Relaxed structures from a DFT study of Co(acac)3 adsorbed on Si-terminated CoSi2(111) precovered with 2.0 acac per nm²

They can include metastable forms and reference structures, such as a clean host or a free molecule. Learned potentials proposed many of the starting structures, and made any amorphous part.

A slab (C30Co49H42O12Si96), relaxed in rev-vdW-DF2 with the first 72 atoms held:
229
Lattice="13.1029 0 0 -6.5515 11.3475 0 0 0 35" pbc="T T F"
Si 4.368 0 6
Si 10.919 0 6
Si 1.092 1.891 6
Si 7.643 1.891 6
Si -2.184 3.783 6
Si 4.368 3.783 6
Si 1.092 5.674 6
Si 7.643 5.674 6
Si -2.184 7.565 6
Si 4.368 7.565 6
Si -5.46 9.456 6
Si 1.092 9.456 6
Co 2.184 0 6.772
Co 8.735 0 6.772
Co -1.092 1.891 6.772
Co 5.46 1.891 6.772
Co 2.184 3.783 6.772
Co 8.735 3.783 6.772
Co -1.092 5.674 6.772
Co 5.459 5.674 6.772
Co -4.368 7.565 6.772
Co 2.184 7.565 6.772
Co -1.092 9.456 6.772
Co 5.459 9.456 6.772
Si 0 0 7.544
Si 6.551 0 7.544
Si 3.276 1.891 7.544
Si 9.827 1.891 7.544
Si 0 3.783 7.544
Si 6.551 3.783 7.544
Si -3.276 5.674 7.544
Si 3.276 5.674 7.544
Si 0 7.565 7.544
Si 6.551 7.565 7.544
Si -3.276 9.456 7.544
Si 3.276 9.456 7.544
Si 2.184 0 9.088
Si 8.735 0 9.088
Si -1.092 1.891 9.088
Si 5.46 1.891 9.088
Si 2.184 3.783 9.088
Si 8.735 3.783 9.088
Si -1.092 5.674 9.088
Si 5.459 5.674 9.088
Si -4.368 7.565 9.088
Si 2.184 7.565 9.088
Si -1.092 9.456 9.088
Si 5.459 9.456 9.088
Co 0 0 9.861
Co 6.551 0 9.861
Co 3.276 1.891 9.861
Co 9.827 1.891 9.861
Co 0 3.783 9.861
Co 6.551 3.783 9.861
Co -3.276 5.674 9.861
Co 3.276 5.674 9.861
Co 0 7.565 9.861
Co 6.551 7.565 9.861
Co -3.276 9.456 9.861
Co 3.276 9.456 9.861
Si 4.368 0 10.633
Si 10.919 0 10.633
Si 1.092 1.891 10.633
Si 7.643 1.891 10.633
Si -2.184 3.783 10.633
Si 4.368 3.783 10.633
Si 1.092 5.674 10.633
Si 7.643 5.674 10.633
Si -2.184 7.565 10.633
Si 4.368 7.565 10.633
Si -5.46 9.456 10.633
Si 1.092 9.456 10.633
Si 0.009 0.004 12.183
Si 3.271 1.886 12.171
Si 9.835 1.891 12.171
Si 0.006 3.781 12.183
Si 6.545 3.792 12.176
Si 3.271 5.674 12.183
Si 9.819 5.673 12.185
Si -0.014 7.555 12.184
Si 6.544 7.556 12.178
Si -3.284 9.441 12.177
Si 3.289 9.446 12.183
Si -0.004 11.336 12.169
Co 10.937 0 12.948
Co -2.176 3.783 12.938
Co 4.349 3.781 12.943
Co 1.09 5.672 12.94
Co 1.098 9.439 12.931
Co 7.632 9.445 12.943
Co 1.098 1.902 12.96
Co 7.643 1.892 12.956
Co 7.645 5.685 12.956
Co -2.202 7.554 12.95
Co 4.364 7.559 12.959
Co -2.186 11.333 12.958
Si 5.451 1.89 13.624
Si 8.734 3.785 13.647
Si -4.373 11.342 13.64
Si 2.184 11.335 13.605
Si -1.094 1.895 13.711
Si 2.184 3.788 13.737
Si -1.093 5.678 13.709
Si 5.466 5.659 13.707
Si 2.189 7.552 13.717
Si 8.721 7.571 13.742
Si -1.089 9.447 13.678
Si 5.457 9.443 13.712
Si 1.056 5.673 15.238
Si 1.089 9.403 15.246
Si 10.953 0.001 15.267
Si 1.087 1.944 15.288
Si 7.656 1.878 15.305
Si -2.153 3.8 15.251
Si 4.33 3.769 15.264
Si 7.618 5.688 15.3
Si 4.386 7.527 15.275
Si -2.224 7.563 15.274
Si 7.63 9.446 15.263
Si -2.217 11.318 15.313
Co 2.196 11.305 15.838
Co 2.137 0.01 15.883
Co 5.435 1.87 15.872
Co 8.775 3.791 15.903
Co 11.995 1.908 16.02
Co 5.469 5.581 15.975
Co -1.11 5.692 16.015
Co 2.196 7.521 16.034
Co -1.087 9.438 15.956
Co 5.464 9.435 16.015
Co 2.196 3.827 16.069
Co 8.688 7.59 16.072
Si 3.271 9.443 16.602
Si 6.551 0.008 16.661
Si 13.084 0.003 16.653
Si 3.288 1.887 16.72
Si 9.802 1.889 16.68
Si 6.592 3.686 16.676
Si -0.017 3.805 16.694
Si 9.808 5.68 16.674
Si 0.006 7.575 16.666
Si -3.255 9.473 16.727
Si 3.241 5.704 16.849
Si 6.495 7.543 16.846
O 4.679 5.643 17.874
O 9.32 1.576 18.341
O 6.885 0.217 18.36
O 3.235 1.46 18.427
O 6.647 3.692 18.369
O -3.167 10.036 18.401
C 5.585 6.628 18.484
H 4.04 8.13 18.797
H 1.054 2.91 18.95
H 11.728 0.726 19.109
C 7.134 4.675 19.184
H -0.227 6.051 19.21
H 8.392 8.143 19.25
H -0.316 9.188 19.236
C 9.619 0.791 19.342
C 2.316 1.264 19.343
C 6.646 5.933 19.255
H 9.14 3.974 19.398
C 4.8 7.578 19.37
C -3.977 10.113 19.425
C 0.854 10.941 19.383
C 1.564 2.448 19.821
H 5.491 8.315 19.813
C 10.991 0.935 19.91
H -1.791 5.541 19.899
C 2.142 11.224 19.86
C -4.485 11.334 19.873
C 8.27 4.2 20.04
H 7.123 6.57 20.002
C -0.009 9.906 20.021
C -0.855 6.07 20.116
C -4.347 8.814 20.052
H 11.167 1.981 20.211
H 2.236 3.229 20.212
H 4.773 3.515 20.208
H 4.303 7.016 20.18
H -1.073 7.129 20.328
H -0.94 10.376 20.384
H -3.448 8.325 20.466
H 0.821 2.191 20.585
H 8.002 3.261 20.551
H 2.461 10.652 20.731
H -5.181 11.291 20.713
H 11.167 0.266 20.762
H 8.557 4.954 20.787
H -5.103 8.919 20.841
H 0.494 9.377 20.841
H 4.345 2.08 21.165
C 4.858 3.056 21.202
C -0.105 5.469 21.271
H 5.914 2.872 21.432
O 1.017 6.026 21.532
H -1.617 3.997 21.623
H 4.177 9.217 21.575
O 3.142 4.518 21.879
C -0.647 4.366 21.953
C 4.206 3.914 22.254
O 3.196 7.018 22.614
C 4.062 9.197 22.668
C 0.002 3.677 22.985
Co 2.07 5.56 23.031
C 2.991 8.202 23.046
H 3.837 10.205 23.039
H 11.501 2.218 23.12
H 5.025 8.865 23.086
H 0.049 1.573 23.389
O 1.129 3.992 23.503
C 4.756 3.97 23.545
C -0.621 2.43 23.563
H 5.684 3.428 23.719
C 1.898 8.618 23.82
O 0.824 6.505 24.089
H 1.842 9.669 24.098
C 0.889 7.763 24.292
C 4.185 4.653 24.625
O 3.094 5.32 24.598
H -0.726 2.542 24.652
H -1.199 8.054 24.669
C -0.236 8.319 25.129
H -0.17 9.407 25.239
H 5.782 4.039 25.962
C 4.863 4.635 25.972
H -0.213 7.851 26.125
H 5.103 5.666 26.273
H 4.172 4.231 26.725

A slab (C30Co49H42O12Si96), relaxed in rev-vdW-DF2 with the first 72 atoms held:
229
Lattice="13.1029 0 0 -6.5515 11.3475 0 0 0 35" pbc="T T F"
Si 4.368 0 6
Si 10.919 0 6
Si 1.092 1.891 6
Si 7.643 1.891 6
Si -2.184 3.783 6
Si 4.368 3.783 6
Si 1.092 5.674 6
Si 7.643 5.674 6
Si -2.184 7.565 6
Si 4.368 7.565 6
Si -5.46 9.456 6
Si 1.092 9.456 6
Co 2.184 0 6.772
Co 8.735 0 6.772
Co -1.092 1.891 6.772
Co 5.46 1.891 6.772
Co 2.184 3.783 6.772
Co 8.735 3.783 6.772
Co -1.092 5.674 6.772
Co 5.459 5.674 6.772
Co -4.368 7.565 6.772
Co 2.184 7.565 6.772
Co -1.092 9.456 6.772
Co 5.459 9.456 6.772
Si 0 0 7.544
Si 6.551 0 7.544
Si 3.276 1.891 7.544
Si 9.827 1.891 7.544
Si 0 3.783 7.544
Si 6.551 3.783 7.544
Si -3.276 5.674 7.544
Si 3.276 5.674 7.544
Si 0 7.565 7.544
Si 6.551 7.565 7.544
Si -3.276 9.456 7.544
Si 3.276 9.456 7.544
Si 2.184 0 9.088
Si 8.735 0 9.088
Si -1.092 1.891 9.088
Si 5.46 1.891 9.088
Si 2.184 3.783 9.088
Si 8.735 3.783 9.088
Si -1.092 5.674 9.088
Si 5.459 5.674 9.088
Si -4.368 7.565 9.088
Si 2.184 7.565 9.088
Si -1.092 9.456 9.088
Si 5.459 9.456 9.088
Co 0 0 9.861
Co 6.551 0 9.861
Co 3.276 1.891 9.861
Co 9.827 1.891 9.861
Co 0 3.783 9.861
Co 6.551 3.783 9.861
Co -3.276 5.674 9.861
Co 3.276 5.674 9.861
Co 0 7.565 9.861
Co 6.551 7.565 9.861
Co -3.276 9.456 9.861
Co 3.276 9.456 9.861
Si 4.368 0 10.633
Si 10.919 0 10.633
Si 1.092 1.891 10.633
Si 7.643 1.891 10.633
Si -2.184 3.783 10.633
Si 4.368 3.783 10.633
Si 1.092 5.674 10.633
Si 7.643 5.674 10.633
Si -2.184 7.565 10.633
Si 4.368 7.565 10.633
Si -5.46 9.456 10.633
Si 1.092 9.456 10.633
Si 3.268 1.89 12.171
Si 9.834 1.895 12.177
Si -0.004 3.786 12.185
Si 6.557 3.787 12.171
Si -3.274 5.671 12.184
Si 3.265 5.675 12.178
Si -0.007 7.559 12.184
Si 6.545 7.56 12.18
Si -3.279 9.439 12.176
Si 3.276 9.457 12.181
Si -0.003 11.337 12.171
Si 6.554 11.341 12.181
Co 10.934 -0.001 12.945
Co 1.082 1.894 12.941
Co -2.182 3.786 12.945
Co 1.085 5.675 12.943
Co 7.651 5.681 12.947
Co -2.186 7.555 12.945
Co 4.357 7.575 12.944
Co 1.09 9.445 12.94
Co 7.634 9.435 12.942
Co 7.647 1.892 12.964
Co 4.362 3.782 12.964
Co -2.189 11.333 12.959
Si 5.456 1.885 13.607
Si 5.458 5.676 13.632
Si -4.376 11.342 13.626
Si 2.186 11.341 13.621
Si 11.996 1.898 13.716
Si 2.181 3.78 13.694
Si 8.733 3.786 13.697
Si -1.093 5.672 13.722
Si 2.185 7.549 13.716
Si -4.355 7.576 13.731
Si -1.089 9.451 13.698
Si 5.459 9.455 13.718
Si 10.951 0.002 15.267
Si 1.049 1.911 15.26
Si 7.676 1.893 15.321
Si -2.193 3.797 15.27
Si 4.353 3.809 15.323
Si 1.08 5.666 15.262
Si 7.684 5.722 15.266
Si -2.171 7.566 15.263
Si 4.368 7.587 15.266
Si 1.111 9.418 15.261
Si 7.637 9.444 15.265
Si -2.201 11.318 15.315
Co 5.459 1.883 15.849
Co 2.142 0.006 15.865
Co 5.487 5.711 15.873
Co 2.217 11.317 15.858
Co 11.967 1.906 16.027
Co 2.161 3.775 15.981
Co 8.724 3.817 15.985
Co -1.1 5.674 16.029
Co 2.208 7.517 16.027
Co -1.06 9.448 15.988
Co 5.467 9.459 16.037
Co -4.326 7.619 16.056
Si -0.001 0.026 16.665
Si 6.568 0.032 16.668
Si 3.293 1.876 16.665
Si 9.776 1.912 16.741
Si -0.01 3.783 16.697
Si 6.525 3.771 16.659
Si -3.281 5.687 16.715
Si 0.018 7.55 16.666
Si 6.569 7.563 16.675
Si 3.27 9.444 16.658
Si 3.295 5.626 16.753
Si -3.225 9.515 16.771
O 6.983 0.29 18.372
O 3.355 1.567 18.394
O 6.077 3.868 18.352
O 9.449 1.725 18.464
O 3.708 5.374 18.452
O -3.239 10.073 18.461
H 0.206 8.985 18.814
H 1.535 3.332 19.129
H 7.93 8.409 19.094
H 11.854 0.92 19.196
H 3.372 7.886 19.176
C 2.456 1.439 19.343
H 8.513 4.436 19.272
C 1.034 10.864 19.251
C 9.744 0.823 19.373
C 6.403 4.574 19.402
C 4.331 6.009 19.414
H -1.094 6.81 19.434
C -4.181 10.265 19.355
C 0.294 9.663 19.695
C 2.322 11.142 19.736
C 1.986 0.197 19.78
C 1.976 2.716 19.94
C 5.58 5.595 19.899
C -4.801 9.039 19.927
C 11.091 0.97 20
C 7.716 4.238 20.02
C 3.614 7.181 19.997
H -0.746 9.908 19.96
H 7.767 3.155 20.222
H -1.417 5.253 20.208
H 2.835 3.297 20.318
C -0.906 6.215 20.346
H 0.179 6.057 20.418
H 2.646 6.866 20.422
H -4.031 8.441 20.444
H 5.143 0.839 20.506
H 11.19 1.972 20.45
H 0.775 9.13 20.521
H 2.682 10.466 20.514
H 1.248 0.225 20.583
H 7.482 9.267 20.621
H 1.241 2.564 20.741
H 11.293 0.199 20.755
H 5.959 6.137 20.766
H 4.203 7.693 20.768
H 7.909 4.805 20.938
H -3.323 6 21.443
C 5.106 1.059 21.587
C -1.415 6.954 21.555
H 5.619 2.016 21.753
H 4.05 1.143 21.873
C -2.735 6.736 21.988
O -0.593 7.778 22.084
C -0.795 11.29 22.362
H 7.605 1.006 22.523
O -1.529 10.259 22.554
H 7.871 6.381 22.736
C 7.096 0.074 22.765
C -3.351 7.429 23.036
H 3.338 9.802 23.097
H 7.727 8.095 23.238
H 9.671 0.228 23.255
C 8.303 7.166 23.368
C 1.296 10.398 23.351
Co -0.982 8.796 23.627
C 2.77 10.597 23.605
O 0.853 9.247 23.697
O -2.801 8.319 23.773
H 8.214 6.874 24.424
O -0.548 7.24 24.599
H 2.974 10.499 24.681
O -1.261 9.939 25.101
C -0.506 7.2 25.875
H -0.825 5.092 26.072
H 0.875 5.579 26.078
C -1.134 9.561 26.314
C -0.125 5.855 26.441
C -0.774 8.273 26.738
H 5.78 0.162 27.127
H -2.455 10.974 27.228
C -1.412 10.639 27.331
H -0.127 5.853 27.537
H -0.701 8.094 27.809
H -1.244 10.292 28.357

A slab (C30Co49H42O12Si96), relaxed in rev-vdW-DF2 with the first 72 atoms held:
229
Lattice="13.1029 0 0 -6.5515 11.3475 0 0 0 35" pbc="T T F"
Si 4.368 0 6
Si 10.919 0 6
Si 1.092 1.891 6
Si 7.643 1.891 6
Si -2.184 3.783 6
Si 4.368 3.783 6
Si 1.092 5.674 6
Si 7.643 5.674 6
Si -2.184 7.565 6
Si 4.368 7.565 6
Si -5.46 9.456 6
Si 1.092 9.456 6
Co 2.184 0 6.772
Co 8.735 0 6.772
Co -1.092 1.891 6.772
Co 5.46 1.891 6.772
Co 2.184 3.783 6.772
Co 8.735 3.783 6.772
Co -1.092 5.674 6.772
Co 5.459 5.674 6.772
Co -4.368 7.565 6.772
Co 2.184 7.565 6.772
Co -1.092 9.456 6.772
Co 5.459 9.456 6.772
Si 0 0 7.544
Si 6.551 0 7.544
Si 3.276 1.891 7.544
Si 9.827 1.891 7.544
Si 0 3.783 7.544
Si 6.551 3.783 7.544
Si -3.276 5.674 7.544
Si 3.276 5.674 7.544
Si 0 7.565 7.544
Si 6.551 7.565 7.544
Si -3.276 9.456 7.544
Si 3.276 9.456 7.544
Si 2.184 0 9.088
Si 8.735 0 9.088
Si -1.092 1.891 9.088
Si 5.46 1.891 9.088
Si 2.184 3.783 9.088
Si 8.735 3.783 9.088
Si -1.092 5.674 9.088
Si 5.459 5.674 9.088
Si -4.368 7.565 9.088
Si 2.184 7.565 9.088
Si -1.092 9.456 9.088
Si 5.459 9.456 9.088
Co 0 0 9.861
Co 6.551 0 9.861
Co 3.276 1.891 9.861
Co 9.827 1.891 9.861
Co 0 3.783 9.861
Co 6.551 3.783 9.861
Co -3.276 5.674 9.861
Co 3.276 5.674 9.861
Co 0 7.565 9.861
Co 6.551 7.565 9.861
Co -3.276 9.456 9.861
Co 3.276 9.456 9.861
Si 4.368 0 10.633
Si 10.919 0 10.633
Si 1.092 1.891 10.633
Si 7.643 1.891 10.633
Si -2.184 3.783 10.633
Si 4.368 3.783 10.633
Si 1.092 5.674 10.633
Si 7.643 5.674 10.633
Si -2.184 7.565 10.633
Si 4.368 7.565 10.633
Si -5.46 9.456 10.633
Si 1.092 9.456 10.633
Si 3.27 1.889 12.167
Si 9.833 1.891 12.181
Si 0.001 3.796 12.184
Si 6.555 3.781 12.171
Si 3.269 5.677 12.178
Si 9.822 5.665 12.182
Si 6.549 7.548 12.183
Si 0.001 7.564 12.184
Si -3.281 9.438 12.171
Si 3.271 9.458 12.18
Si 0.011 11.337 12.177
Si 6.537 11.337 12.182
Co 1.079 1.891 12.929
Co 7.656 1.898 12.944
Co -2.181 3.787 12.937
Co -2.188 7.551 12.939
Co 4.362 7.572 12.948
Co 7.63 9.434 12.944
Co 10.915 0.001 12.956
Co 4.361 3.777 12.959
Co 1.095 5.692 12.954
Co 7.65 5.66 12.961
Co 1.099 9.441 12.958
Co -2.183 11.332 12.955
Si 5.467 1.883 13.611
Si 5.457 5.673 13.638
Si -4.379 11.344 13.602
Si 11.999 1.895 13.707
Si 2.179 3.782 13.677
Si 8.743 3.777 13.734
Si -1.085 5.673 13.718
Si -4.365 7.564 13.716
Si 2.195 7.571 13.748
Si -1.088 9.446 13.666
Si 5.447 9.463 13.713
Si 2.169 11.342 13.707
Si 1.047 1.926 15.243
Si -2.167 3.822 15.238
Si 10.88 0.001 15.269
Si 7.657 1.924 15.265
Si 4.36 3.827 15.313
Si 1.105 5.716 15.277
Si 7.699 5.659 15.289
Si -2.183 7.532 15.251
Si 4.364 7.585 15.27
Si 7.632 9.431 15.264
Si 1.104 9.467 15.302
Si -2.202 11.338 15.306
Co 2.14 0.017 15.835
Co 5.457 1.915 15.854
Co 5.497 5.709 15.878
Co -1.114 9.416 15.929
Co 8.65 0.024 15.975
Co 11.967 1.906 16.017
Co 2.167 3.791 15.954
Co -1.072 5.682 16.029
Co -4.341 7.579 16.03
Co 5.445 9.464 16.017
Co 8.766 3.752 16.066
Co 2.226 7.598 16.074
Si -0.006 0.019 16.598
Si 6.448 0.016 16.688
Si 3.286 1.888 16.652
Si 0.008 3.778 16.662
Si 6.542 3.766 16.7
Si -3.254 5.68 16.712
Si 3.28 5.657 16.717
Si 0.013 7.577 16.695
Si 6.565 7.583 16.658
Si -3.274 9.496 16.711
Si 9.869 1.904 16.826
Si 3.293 9.514 16.849
O 9.111 0.694 17.86
O 3.339 1.514 18.355
O 6.137 3.983 18.395
O 3.721 5.292 18.383
O -3.321 10.058 18.38
O -0.104 11.34 18.382
C 2.965 10.777 18.483
H 11.584 0.044 18.761
H -2.085 3.854 19.084
H 8.527 4.872 19.066
H 7.798 8.455 19.139
C 0.507 10.433 19.207
H 1.731 3.355 19.303
H 2.917 7.596 19.259
C 1.839 10.216 19.267
C 4.194 10.989 19.349
C 2.553 1.404 19.392
C 6.437 4.805 19.369
C 4.191 5.922 19.426
C -4.17 10.239 19.357
H -1.121 9.073 19.459
H -0.809 2.823 19.756
H 4.515 10.023 19.769
C 2.089 0.167 19.861
C -1.361 3.758 19.915
H -0.686 4.622 19.854
C 7.817 4.736 19.907
C 5.484 5.688 19.903
C -4.78 9.009 19.943
H 2.155 9.496 20.024
C 2.189 2.687 20.059
C 3.269 6.909 20.052
C -0.469 9.707 20.084
H 10.51 0.341 20.169
H 8.023 3.734 20.322
H -3.987 8.333 20.306
H 6.294 1.575 20.395
H 3.107 3.197 20.396
H 2.365 6.395 20.424
H -1.123 10.422 20.607
H 1.426 0.202 20.727
H 8.003 5.493 20.678
H 5.797 6.268 20.773
H 0.046 9.08 20.824
H 7.623 9.236 20.757
H 1.506 2.548 20.907
H 3.735 7.469 20.872
C -2.112 3.715 21.213
H 5.569 2.928 21.289
C 5.906 1.881 21.377
H -2.091 5.843 21.414
H 5.034 1.267 21.642
O 10.669 2.542 21.61
C -2.459 4.916 21.854
H 4.944 9.466 21.945
O 8.148 2.141 22.036
C 6.98 1.804 22.432
H 3.347 9.261 22.706
O 9.898 0.372 22.839
C 9.778 5.004 22.949
H -3.229 7.175 22.949
C 4.374 9.604 22.878
Co 9.658 2.219 23.166
C 4.367 11.069 23.245
H 8.292 6.475 23.42
C 9.384 6.356 23.49
O 9.233 4.017 23.556
C 6.649 1.428 23.744
H 4.849 8.996 23.66
H 5.617 1.142 23.942
C 12.003 0.251 23.961
O 11.229 2.496 24.174
H 6.258 10.919 24.232
C 12.101 1.585 24.379
H 0.709 2.855 24.595
H -3.456 6.415 24.557
C 7.546 1.426 24.821
O 8.783 1.746 24.769
C 0.21 2.047 25.15
H 0.923 1.232 25.324
H -0.108 2.466 26.116
H 6.005 0.768 26.203
C 7.069 1.031 26.196
H 7.658 0.175 26.555
H 7.244 1.861 26.896

A slab (C30Co49H42O12Si96), relaxed in rev-vdW-DF2 with the first 72 atoms held:
229
Lattice="13.1029 0 0 -6.5515 11.3475 0 0 0 35" pbc="T T F"
Si 4.368 0 6
Si 10.919 0 6
Si 1.092 1.891 6
Si 7.643 1.891 6
Si -2.184 3.783 6
Si 4.368 3.783 6
Si 1.092 5.674 6
Si 7.643 5.674 6
Si -2.184 7.565 6
Si 4.368 7.565 6
Si -5.46 9.456 6
Si 1.092 9.456 6
Co 2.184 0 6.772
Co 8.735 0 6.772
Co -1.092 1.891 6.772
Co 5.46 1.891 6.772
Co 2.184 3.783 6.772
Co 8.735 3.783 6.772
Co -1.092 5.674 6.772
Co 5.459 5.674 6.772
Co -4.368 7.565 6.772
Co 2.184 7.565 6.772
Co -1.092 9.456 6.772
Co 5.459 9.456 6.772
Si 0 0 7.544
Si 6.551 0 7.544
Si 3.276 1.891 7.544
Si 9.827 1.891 7.544
Si 0 3.783 7.544
Si 6.551 3.783 7.544
Si -3.276 5.674 7.544
Si 3.276 5.674 7.544
Si 0 7.565 7.544
Si 6.551 7.565 7.544
Si -3.276 9.456 7.544
Si 3.276 9.456 7.544
Si 2.184 0 9.088
Si 8.735 0 9.088
Si -1.092 1.891 9.088
Si 5.46 1.891 9.088
Si 2.184 3.783 9.088
Si 8.735 3.783 9.088
Si -1.092 5.674 9.088
Si 5.459 5.674 9.088
Si -4.368 7.565 9.088
Si 2.184 7.565 9.088
Si -1.092 9.456 9.088
Si 5.459 9.456 9.088
Co 0 0 9.861
Co 6.551 0 9.861
Co 3.276 1.891 9.861
Co 9.827 1.891 9.861
Co 0 3.783 9.861
Co 6.551 3.783 9.861
Co -3.276 5.674 9.861
Co 3.276 5.674 9.861
Co 0 7.565 9.861
Co 6.551 7.565 9.861
Co -3.276 9.456 9.861
Co 3.276 9.456 9.861
Si 4.368 0 10.633
Si 10.919 0 10.633
Si 1.092 1.891 10.633
Si 7.643 1.891 10.633
Si -2.184 3.783 10.633
Si 4.368 3.783 10.633
Si 1.092 5.674 10.633
Si 7.643 5.674 10.633
Si -2.184 7.565 10.633
Si 4.368 7.565 10.633
Si -5.46 9.456 10.633
Si 1.092 9.456 10.633
Si 6.547 0.005 12.173
Si 3.271 1.901 12.182
Si 9.833 1.884 12.181
Si -0.009 3.777 12.177
Si 6.526 3.777 12.181
Si 9.831 5.647 12.189
Si 3.287 5.666 12.184
Si -0.009 7.563 12.174
Si 6.549 7.553 12.173
Si -3.274 9.45 12.184
Si 3.29 9.471 12.174
Si 6.551 11.34 12.184
Co 4.372 0.006 12.942
Co 1.079 1.892 12.933
Co 7.633 1.897 12.94
Co 1.084 5.673 12.914
Co 7.635 5.661 12.931
Co -2.186 7.545 12.931
Co 7.638 9.439 12.933
Co 1.09 9.454 12.921
Co 10.94 0.007 12.979
Co 4.354 3.772 13.009
Co 10.927 3.765 12.985
Co 4.38 7.58 12.952
Si 2.195 7.561 13.627
Si 2.179 11.345 13.646
Si 2.185 0.003 13.658
Si 5.454 1.891 13.72
Si 2.167 3.796 13.712
Si 8.731 3.772 13.682
Si -1.09 5.665 13.718
Si 5.448 5.676 13.715
Si 8.735 7.542 13.693
Si -1.097 9.454 13.67
Si 5.463 9.459 13.741
Si -1.081 1.894 13.771
Si 1.109 1.933 15.24
Si 7.643 5.622 15.22
Si 1.079 5.715 15.219
Si -2.175 7.544 15.242
Si -5.413 9.408 15.217
Si 1.08 9.485 15.24
Si 4.422 0.023 15.279
Si 10.933 0.024 15.293
Si 7.609 1.884 15.267
Si -2.129 3.746 15.325
Si 4.373 7.611 15.268
Si 4.32 3.822 15.398
Co 2.233 0.008 15.928
Co 8.746 0.012 15.91
Co 2.178 7.604 15.877
Co -1.097 9.44 15.949
Co 5.455 1.917 16.022
Co 2.062 3.821 16.009
Co 8.747 3.757 15.96
Co -1.071 5.663 16.038
Co 5.421 5.735 15.971
Co 8.754 7.527 16.014
Co 5.478 9.504 16.061
Co -0.994 1.9 16.19
Si 0.113 0.003 16.438
Si 9.803 1.879 16.648
Si 9.838 5.637 16.644
Si 0.026 7.568 16.636
Si -3.27 9.461 16.616
Si 3.175 5.722 16.71
Si 3.237 9.469 16.692
Si 0.075 11.262 16.746
Si 3.167 1.966 16.769
Si 6.59 3.802 16.794
Si 6.738 7.429 16.863
Si -0.068 3.864 17.05
O 5.976 6.237 17.889
O 6.096 8.721 17.916
H 5.099 1.232 18.017
C -0.96 1.969 18.317
O 3.335 5.942 18.387
O 3.155 9.297 18.417
C 10.71 1.591 18.51
C 6.268 4.939 18.477
O 0.098 10.837 18.543
H 10.58 0.502 18.552
O 2.913 1.932 18.563
H 0.996 1.094 18.701
O -0.644 3.342 18.689
H 8.364 5.374 18.926
H -2.829 7.776 18.942
H 6.169 11.323 18.941
C 4.88 0.868 19.04
H 7.631 2.073 18.965
C -0.033 1.017 19.061
H -1.266 8.598 19.062
C 5.068 4.492 19.237
C 3.809 4.977 19.239
C 6.102 8.786 19.248
C 9.751 2.305 19.289
H 8.483 0.568 19.382
C 7.431 5.096 19.436
C 3.64 1.307 19.46
H 8.028 7.898 19.537
H -5.075 9.657 19.493
C -0.729 11.291 19.455
C 8.44 1.643 19.585
O -1.781 5.708 19.63
C -2.021 8.037 19.637
C 3.597 8.962 19.596
O 9.898 3.495 19.708
H 1.91 4.1 19.72
C 7.459 8.784 19.864
H 5.282 3.711 19.973
H 7.621 4.165 19.98
C 4.939 8.843 19.993
H -0.054 1.244 20.136
C 2.765 4.579 20.223
H 7.169 5.874 20.177
C -1.43 6.787 20.217
H 1.75 8.085 20.174
Co -1.556 4.048 20.45
H -2.408 8.688 20.436
H 8.192 1.832 20.642
C 2.511 8.759 20.602
H 2.379 5.494 20.697
H 2.616 0.037 20.846
C 2.988 1.075 20.788
H 2.014 9.718 20.819
H -0.109 9.781 20.837
C -0.544 10.785 20.849
H 2.131 1.747 20.912
H 3.156 3.913 21.004
H 7.415 8.808 20.962
H 5.086 8.764 21.073
O 11.681 2.35 21.269
C -0.562 6.86 21.322
H 6.697 0.105 21.395
H -1.493 10.767 21.4
O -0.05 4.543 21.494
H 2.892 8.332 21.539
H 3.697 1.227 21.614
H 4.392 11.214 21.729
O -2.661 4.786 21.831
H -0.379 7.839 21.764
C 0.09 5.757 21.881
C 10.96 1.944 22.244
C 11.166 0.494 22.607
C 9.831 4.093 22.707
H 12.223 0.324 22.863
C 10.029 2.722 22.944
H 7.961 5.107 22.863
H 1.882 5.291 22.979
C 1.005 5.945 23.067
H 1.326 6.988 23.18
H 10.535 0.184 23.448
C 8.815 4.862 23.515
H 9.458 2.25 23.742
H 9.251 5.813 23.851
H 0.461 5.646 23.978
H 8.454 4.292 24.379
